Calculated properties

Task: estimate the HSE result for a substitutional Sn impurity at the Ga site in ordered In₀.₇₅Ga₀.₂₅Se (P3m1) (1 in 4) (remark: doubtful).
Answer: net μ_spin per cell 0.000 Bohr magnetons and maximum site-projected spin moment 0.000 Bohr magnetons